First-principles data

With r2SCAN on HSE06 geometries, we obtain for a substitutional Ru impurity at the In site in bixbyite In2O3 (space group Ia-3) (charge +2, spin 3/2, on the In site with 6 O at a mean 2.18 Å, about S6 symmetry, nucleus: In with 6 O at 2.10 to 2.33 Å, 3.36 Å from the atom with the most spin, mean of 6 alike) (remark: the isotropic part lacks core polarization) an isotropic ¹¹⁵In hyperfine coupling a of 37.0 MHz and an axial ¹¹⁵In hyperfine coupling b (A∥ = a + 2b) of 2.64 MHz.